Calculated properties

Crystal	Space group	Method	Result
silver indium tungstate (AgInW2O8)	P2/c, #13	r2SCAN	effective mass of electrons at an angle of 17° to the normal of the ab plane 3.1 m_e; effective electron mass in the b direction 3.7 m_e; electron effective mass in a direction tilted 17 degrees from the a axis 7.6 m_e
Al1 Cl6 In1 Pb1	P312, #149	r2SCAN+rVV10	effective mass of conduction electrons within the a–b plane 0.68 m_e; me* along c 2.7 m_e
Mg1 O4 Ru1	P2/c, #13	r2SCAN	electron effective mass in a direction tilted 38 degrees from the a axis 2.3 m_e; effective mass of electrons at an angle of 38° to the normal of the ab plane 4.4 m_e; effective electron mass in the b direction 4.6 m_e
Cs2 Cu1 K1 Rb2 Sb2	R-3m, #166	r2SCAN+rVV10	effective mass of conduction electrons within the a–b plane 0.27 m_e; me* along c 0.20 m_e
Al1 Na3 S3	P21/c, #14	r2SCAN	effective electron mass in the b direction 0.32 m_e; electron mass 23° off the [101] direction 0.33 m_e; electron mass 18° off the [10−1] direction 0.34 m_e
C32H30N4O4	P-1	r2SCAN+rVV10	electron effective mass in a direction tilted 5 degrees from the a axis 8.3 m_e; electron mass 15° off the [01−1] direction 20 m_e; electron effective mass at 21° from the normal to the ac plane 42 m_e
C12H16CaN12O16Rb2	C2/m, #12	r2SCAN+rVV10	effective mass of electrons at an angle of 23° to the normal of the ab plane 1.4 m_e; electron mass 8° off the [10−1] direction 10 m_e; effective electron mass in the b direction 32 m_e
K2 O12 P4 Pb1	I-4, #82	r2SCAN	effective mass of conduction electrons within the a–b plane 3.7 m_e; me* along c 2.2 m_e
Au1 Na3 O2	Ibam, #72	r2SCAN	me* along c 1.0 m_e; electron effective mass along a 1.2 m_e; effective electron mass in the b direction 2.4 m_e
MnIn2GeO6	R3	r2SCAN+U	effective mass of conduction electrons within the a–b plane 0.25 m_e; me* along c 0.26 m_e
barium bismuth tantalate (BaBi2Ta2O9)	Cmc21, #36	r2SCAN	me* along c 0.34 m_e; effective electron mass in the b direction 0.36 m_e
BiOF	Pbcm	r2SCAN	me* along c 0.42 m_e; effective electron mass in the b direction 0.43 m_e; electron effective mass along a 0.99 m_e
Au2 Na2 P2 S6	C2, #5	r2SCAN	effective electron mass in the b direction 0.22 m_e; electron effective mass me* at 2° from c 0.43 m_e; mn* at 2° to the bc-plane normal 2.3 m_e
C20H24BrNO3	P1	r2SCAN+rVV10	electron effective mass in a direction tilted 21 degrees from the a axis 4.6 m_e; electron mass 16° off the [110] direction 7.6 m_e
Li3 Mn1 S8 Y3	R-3m, #166	r2SCAN	effective mass of conduction electrons within the a–b plane 0.86 m_e; me* along c 1.1 m_e
γ-palladium chloride	-	r2SCAN+rVV10	electron effective mass me* at 6° from c 0.44 m_e; mn* at 6° to the bc-plane normal 0.82 m_e; effective electron mass in the b direction 1.2 m_e
Li2Cd3(SeO3)4	P-1	r2SCAN	conduction-band effective mass at 15° to the b direction 1.5 m_e; mn* at 9° to the bc-plane normal 1.9 m_e; electron effective mass me* at 3° from c 2.9 m_e
C4H2KN5O6	P21/c	r2SCAN+rVV10	electron mass 2° off the [101] direction 3.2 m_e; effective electron mass in the b direction 17 m_e; electron effective mass in a direction tilted 24 degrees from the a axis 19 m_e
Br7 Cs2 Rb1 Sr2	I4/mmm, #139	r2SCAN+rVV10	effective mass of conduction electrons within the a–b plane 0.39 m_e; me* along c 0.42 m_e
Ho2 Na3 Pr1 Se6	C2/m, #12	r2SCAN+rVV10	electron effective mass along a 0.45 m_e; effective electron mass in the b direction 0.45 m_e; me* (⊥ ab) 0.65 m_e
O6 Sr2 W1 Zr1	P-1, #2	r2SCAN+U	electron effective mass in a direction tilted 3 degrees from the a axis 0.46 m_e; conduction-band effective mass at 3° to the b direction 0.48 m_e; me* (⊥ ab) 18 m_e
Ga1 O3 Sc1	C2/c, #15	r2SCAN	effective electron mass along a* 0.46 m_e; effective electron mass in the b direction 0.52 m_e; me* along c 0.77 m_e
Br8 Na1 Pb2 Pu1	P-1, #2	r2SCAN+rVV10	effective electron mass m*e (∥ [1−10]) 4.8 m_e; electron mass 2° off the [110] direction 30 m_e
RbNaZnTe2	C2/c	r2SCAN+rVV10	electron effective mass me* at 19° from c 0.21 m_e; mn* at 19° to the bc-plane normal 0.23 m_e; effective electron mass in the b direction 0.24 m_e
As1 Cs1 Cu1 Rb1	Ama2, #40	r2SCAN+rVV10	effective electron mass in the b direction 0.44 m_e; electron effective mass along a 0.50 m_e; me* along c 0.59 m_e
RbNiPO4	R-3	r2SCAN+U	effective mass of conduction electrons within the a–b plane 17 m_e
C2H7N	P21/c, #14	r2SCAN+rVV10	electron mass 4° off the [10−1] direction 1.3 m_e; effective electron mass in the b direction 3.3 m_e; electron mass 16° off the [101] direction 5.1 m_e
Ba2 Ga1 Nb1 O6	R-3m, #166	r2SCAN	effective mass of conduction electrons within the a–b plane 1.6 m_e; me* along c 7.4 m_e
Ag2 Ba1 Sb2 Sr1	P-3m1, #164	r2SCAN+rVV10	effective mass of conduction electrons within the a–b plane 0.23 m_e; me* along c 1.7 m_e
C12H10BiBr3N2	P-1, #2	r2SCAN+rVV10	electron effective mass in a direction tilted 8 degrees from the a axis 2.7 m_e; electron effective mass at 19° from the normal to the ac plane 5.1 m_e; effective mass of electrons at an angle of 12° to the normal of the ab plane 14 m_e
C7H13N3O3	P21, #4	r2SCAN+rVV10	effective electron mass in the b direction 1.5 m_e; electron effective mass along a 2.7 m_e; me* (⊥ ab) 27 m_e
Mg4SnGe	P4/mmm	r2SCAN	effective mass of conduction electrons within the a–b plane 0.21 m_e; me* along c 0.24 m_e